First-principles data

r2SCAN-D4//ωB97X-D3(BJ) gives the gas-phase abstraction NbH3Cp2 + CH3 → NbH2Cp2 + CH4 (remark: the same calculation in ωB97M-V missed its lab check on activation energies) an activation enthalpy at 298 K (from separated reactants, doublet path) of -0.8 kJ/mol.
r2SCAN on r2SCAN+rVV10 geometries predicts that a Mo atom (in F5Mo; bonded to 5 F, and to O of the surface) of reacted MoF6 (split into F5Mo (on O and Sn) and F (on Sn)) on bare rutile SnO2(110) (coverage 0.78 per nm²) (remark: other products may be lower) has a Bader charge of Mo (ground state) of 3.10 e.
HSE06 hybrid DFT gives the In–Ga complex (In_{Ga}–Gaᵢ) in monoclinic gallium(III) oxide (most stable geometry for each charge state) (remark: not checked against measurements) a transition level above valence band (+3/+1) of 3.54 eV, a pressure coefficient of the transition level's height above the valence band (+3/+1) of 32 meV/GPa and a pressure coefficient of the transition level's depth below the conduction band (+3/+1) of 15 meV/GPa.
rev-vdW-DF2 gives an ordered monolayer of the sulfonic acid C4H10O3S (R-SO3H → RSO3* + H*, R = butyl, H* on a surface anion) on bare MgO(100) (3.25 molecules per nm², 2 per cell) (remark: this kind of calculation missed its lab check) a monolayer thickness (from the uncoated surface's top atom to the molecules', not counting H) of 5.9 Å.
r2SCAN+rVV10 gives the band of the antisymmetric N-C stretch of CH3 bonded to N (mixed with the rock of CH3 bonded to N; one mode per cell) at the reacting site after the step O-H* + SiMe3(NMe2) → O-SiMe2(NMe2)* + CH4 on amorphous SiO₂ with 4.1 OH/nm² (in-plane cell area of 1.5 nm²) (remark: one small patch, and a learned potential made the glass; noisy force constants; the product may have lower forms) a share of the named motion in the band of 51 %.
r2SCAN+rVV10 predicts that a C atom (in C2H3O2; bonded to 2 O and C) of reacted acetic acid (split into C2H3O2 (on Al) and H (on O)) on AlN(0001) with three OH and one H₂O per four outermost Al atoms, one on each (θ = 1.00 nm⁻²) (remark: the slab has an unscreened polarization field; the surface is metastable, as it has a lower form; other products may be lower) has a shortest bond length C-O of 1.24 Å, a longest bond length C-O of 1.29 Å, a bond length C-C of 1.49 Å and a height above the adsorbate-free surface's top heavy atom of 1.2 Å.
optB86b-vdW on r2SCAN geometries gives vacancy-mediated migration of Zr in Ru₂Al₃ in I4/mmm (Zr substituting for Ru together with an Ru vacancy as the initial state, whose lowest-energy solute-vacancy complex places Zr on an Al site) (remark: not checked against measurements; the host rearranges differently round the pair and the lone vacancy) a solute-vacancy binding energy (positive if they attract) of 0.21 eV.
r2SCAN+rVV10 predicts that the removal of one surface atom as GeO(g) on Ge(100)-(2×1):Cl (one Cl per dimer atom) with 1.6 O per nm² adsorbed (surface area of 1.28 nm² per cell) (remark: not checked against measurements; a rebuilt layer, which a real surface needn't reach; an upper bound) has a removal energy (at the easiest site found, with any ligands taken from the surface) of 3.84 eV.
r2SCAN+rVV10 gives a gain peak (mostly the symmetric C-H stretch of CH3 bonded to Si) in the infrared difference spectrum (after less before, reacting groups only, field normal to the surface, 20 cm-1 line width) of the step Ga(CH3)3(g) → Ga(CH3)2* + CH3* (at two bonded surface atoms (bare Si and bare Si)) on otherwise H-covered Si(110) (1.3 nm² cell) (remark: not checked against measurements; the product may have lower forms) an infrared intensity gained (per cell, as that of one line of the same height) of 9.9 km/mol.
PBEsol on HSE06 geometries gives the Sr–Ta complex (Sr_{Zr}–Ta_{Zr}) in m-zirconium dioxide (q = 0, S = 1/2, approximately C1 symmetry) (remark: this charge is never the stable one) a net spin on all the O atoms of 1.00 electrons, a net spin on all the Sr atoms of 0.02 electrons, a net spin on all the Ta atoms of 0.00 electrons and a net spin on all the Zr atoms of -0.02 electrons.
r2SCAN+rVV10 predicts that a HfSSe (Se-Hf-S from the bottom) on ZrS₂ bilayer as its top layer slides from the AbC AcB into the AbC BaC stacking (sites labeled bottom to top, uppercase for anions and lowercase for cations, strained to the same lattice parameter) (remark: not checked against measurements) has a lattice constant of 3.682 Å, a biaxial strain of the ZrS2 layer of 0.14 %, a biaxial strain of the HfSSe (Se-Hf-S from the bottom) layer of -0.14 %, a magnitude of the electrostatic potential step across a lone HfSSe layer on this lattice of 0.052 V, a change in the electrostatic potential step (vacuum above minus below) of -97.5 mV and a switchable 2D polarization (half the magnitude of the change in the vertical dipole per area) of 0.431 pC/m.
r2SCAN meta-GGA gives C on Si's site next to Ge on Si's site in beta-Si3N4 in P63/m (net spin 1 μB at charge +1 and 0 μB at charge 0, in a metastable form at charge 0) (remark: such energies were too low in their lab check) a vertical emission energy if radiative (electron capture at charge +1) of 3.48 eV and a vertical photoionization energy (hole release from charge +1) of 1.51 eV.